r2SCAN gives novgorodovaite (Ca2(C2O4)Cl2·2H2O) a vibrational free energy (50 K) of 142 meV/atom, a vibrational free energy (100 K) of 140 meV/atom, a vibrational free energy (200 K) of 132 meV/atom, a vibrational free energy (298 K) of 118 meV/atom, a vibrational free energy (600 K) of 45 meV/atom and a vibrational free energy (1000 K) of -98 meV/atom.
r2SCAN+rVV10 gives AuS in C2/m a vibrational free energy (50 K) of 35 meV/atom, a vibrational free energy (100 K) of 29 meV/atom, a vibrational free energy (200 K) of 7 meV/atom, a vibrational free energy (298 K) of -24 meV/atom, a vibrational free energy (600 K) of -163 meV/atom and a vibrational free energy (1000 K) of -407 meV/atom.
r2SCAN predicts that Zn2Mo3N in No. 213 has a vibrational free energy (50 K) of 43 meV/atom, a vibrational free energy (100 K) of 41 meV/atom, a vibrational free energy (200 K) of 26 meV/atom, a vibrational free energy (298 K) of 2 meV/atom, a vibrational free energy (600 K) of -113 meV/atom and a vibrational free energy (1000 K) of -323 meV/atom.
r2SCAN gives Ba2GdB2O6Cl in No. 11 a vibrational free energy (50 K) of 77 meV/atom, a vibrational free energy (100 K) of 74 meV/atom, a vibrational free energy (200 K) of 60 meV/atom, a vibrational free energy (298 K) of 39 meV/atom, a vibrational free energy (600 K) of -60 meV/atom and a vibrational free energy (1000 K) of -244 meV/atom.